Q: What does r²SCAN+rVV10//rev-vdW-DF2 give for chd adsorbed on Mo(110) precovered with 2.3 (EtCp) per nm² (1.75 nm² cell, chd: 1,3-cyclohexadiene) (remark: the same calculation in rev-vdW-DF2 missed its lab check on clean surfaces; the clean surface's cell may differ in width)?
A: The shift in adsorption energy vs. the clean surface (positive if weaker) is 1.56 eV.

Task: estimate the rev-vdW-DF2 result for the reaction TiCpCl3* + H* → TiCpCl2* + HCl* on Si-terminated TiSi(210) (axes b < c < a) (remark: this method missed its lab check; only an estimate, as no saddle converged).
Answer: activation energy relative to the separately adsorbed reactants 1.63 eV

Task: estimate the r²SCAN+rVV10 result for Hf_1 on monolayer MoSe2 (remark: this method missed its lab check on metal adatoms; the adatom is metastable, as it's lower once it enters or rearranges the surface; functionals disagree on its spin).
Answer: energy of adsorption from the free atom (negative for stable adsorption) -2.312 eV

Task: estimate the HSE06-D3(BJ)//r²SCAN+rVV10 result for the reaction H2 → H* + H* (dissociative adsorption) on bare AlN(10-10) (0.93 nm² cell) (remark: not checked against measurements).
Answer: reactant adsorption energy (negative if bound) -0.32 eV, reaction energy ΔE, separated reactants → product -1.46 eV and reaction energy relative to the separated reactants, product at the best site found -1.81 eV